Computed values

Q: What does r²SCAN give for Ge1 Pb1 Se2 Sn2 Te2 (space group Pm) (remark: doubtful)?
A: The conduction-band effective mass is 0.28 m_0.

Q: What does r²SCAN give for BaBeSbH (space group P3m1)?
A: The conduction-band effective mass is 0.67 m_0.

Q: What does GAM give for As1 Li1 Sr1 (space group P4/nmm) (remark: doubtful)?
A: The conduction-band effective mass is 0.20 m_0.

Task: estimate the r²SCAN+D4 result for Mg3Zn2Se5 (space group C2/m).
Answer: conduction-band effective mass 0.28 m_0

Task: estimate the GGA-PBEsol result for Li1 Mg2 N1 Te1 (space group P4/mmm).
Answer: conduction-band effective mass 0.14 m_0

Task: estimate the r²SCAN result for Be2 Cd1 Te4 Zn1 (space group I-4).
Answer: conduction-band effective mass 0.35 m_0

Task: estimate the rVV10 result for Br1 Cs1 I1 Rb1 (space group Imm2).
Answer: conduction-band effective mass 0.35 m_0

Task: estimate the OFR2 result for Cl4 Cs1 K2 Tl1 (space group P2/m).
Answer: conduction-band effective mass 0.70 m_0

Q: What does rMGGAC give for BiSeO (space group I4/mmm)?
A: The conduction-band effective mass is 0.30 m_0.

Q: What does MS-B86bl give for Ga4 O10 Pb3 Sr1 (space group P1)?
A: The conduction-band effective mass is 0.40 m_0.

Task: estimate the r²SCAN result for Cl6 In1 K3 (space group R-3).
Answer: conduction-band effective mass 0.75 m_0

Q: What does r²SCAN give for Ag1 Al1 In4 Se8 (space group P-42m)?
A: The conduction-band effective mass is 0.16 m_0.